First-principles data

With r2SCAN meta-GGA, we obtain for tetragonal Ag2CaSe4 in I4_1/a a cell volume per atom of 24.6 Å^3/atom.
With DFT-LDA, we obtain for BGa3Al4N8 in P3m1 a computed minimum direct band gap of 3.176 eV.